Calculated properties

According to BLYP, W2Zr3 (I4/mmm) (+1.6% axial strain in the [001] direction) has a calculated energy band gap of 0.00 eV.
According to DFT-PBEsol, CaZn3O4 (Cm) has an average electron effective mass of 0.22 mₑ.
At the PET-OMat-S (machine-learned potential) level, Pd6ScTa (Cmmm) shows a bulk modulus B of 163 GPa.
At the DFT-PBEsol level, Cu2Ni (Cmcm) shows a bulk modulus B of 190 GPa.
According to DFT-PBEsol, CoF6Ga (R-3) (+1.5% axial strain in the [0001] direction) has an electronic DOS in a window of about ±0.2 eV centered on the Fermi energy of 0.766 states/eV per atom, a spin polarization near the Fermi level of -100 %, a maximum site-projected spin moment of 3.111 Bohr magnetons, a strain energy of 0.761 meV atom⁻¹ and a uniaxial stress (tension positive) of 1.349 GPa.
At the DFT-PBEsol level, AsBr2Ca4Sb (I-4m2) shows a bulk modulus B of 32 GPa.
According to r2SCAN+D3(BJ), C3H3BrN2O3 (P2_1/m) (at 6 GPa) has a calculated energy band gap of 2.87 eV.
According to DFT-PBEsol, La3LuCo4Sn2 (Amm2) (at 3 GPa) has an atomic volume of 19.5 Å3/atom.
According to mBEEF, CuKPS4 (I-4) (remark: doubtful: it includes the strain energy of another functional's geometry) has a ΔEf of -0.54 eV per atom.
At the DFT-r2SCAN level, MgAsP (C222) shows an atomic volume of 22.8 Å3/atom.
At the MACE-MPA-0 (machine-learned potential) level, BaBi2CdZn (Cmc2_1) shows a lowest Γ-point phonon frequency excluding acoustic modes (imaginary reported as negative) of 30.37 cm-1.
According to PET-OMat-S (machine-learned potential), C2N2V3Zr (P-6m2) has a lowest Γ-point phonon frequency excluding acoustic modes (imaginary reported as negative) of 126.6 cm-1.
At the DFT-r2SCAN level, F6GaK2Li (Fm-3m) (at 5 GPa) shows an atomic volume of 11.6 Å3/atom.
At the DFT-PBEsol level, Au5CdP (P4/mmm) shows an electronic DOS in a window of about ±0.2 eV centered on the Fermi energy of 0.359 states/eV per atom.
At the DFT-PBEsol level, CdHgSe2 (Fd-3m) shows a ΔEf of -0.28 eV per atom.
At the r2SCAN+D3(BJ) level, Pt2Se3 (R-3m) (-2% biaxial strain in the (0001) plane) shows an atomic volume of 20.0 Å3/atom.
At the DFT-PBEsol level, ordered Ta0.5Nb0.5Co2 (P-6m2) shows an electronic DOS in a window of about ±0.4 eV centered on the Fermi energy of 1.433 states/eV per atom, a spin polarization near the Fermi level of -5.02 %, a maximum site-projected spin moment of 0.385 Bohr magnetons and an energy per atom referenced to the P63mc atomic arrangement of -0.058 meV atom⁻¹.
At the DFT-r2SCAN level, Ga2O4Sr (Pnma) shows an average electron effective mass of 0.30 mₑ.
According to DFT-HSE06, InNV3 (Cmcm) has a ΔEf of -0.54 eV per atom.
At the DFT-HSE06 level, FSSc (P6_3/mmc) shows a calculated lowest direct bandgap of 2.565 eV.
At the DFT-PBEsol level, ordered Pd4Te0.5Se0.5 (C2) (-1% (001) biaxial strain) shows an electronic DOS in a window of about ±0.2 eV centered on the Fermi energy of 0.683 states/eV per atom, a strain energy of 1.213 meV atom⁻¹ and a mean in-plane stress σ∥ (positive = tensile) of -1.239 GPa.
At the DFT-HSE06 level, chalcopyrite As2SiZn (I-42d) (+2.4% axial strain in the [001] direction) shows an average electron effective mass of 0.30 mₑ.
At the DFT-r2SCAN level, ordered InSn0.5Ge0.5Te2 (P2/m) shows an a of 7.559 Å, a cell length b of 4.398 Å, a length of lattice vector c of 7.597 Å, a ρ_calc of 6.479 g/cm3, a mean nearest-neighbour (NN) spacing of 3.058 Å and a conventional unit-cell parameter β of 109.0 °.
At the AM05 level, CuAuNiSn2 (P3m1) shows an atomic volume of 17.3 Å3/atom.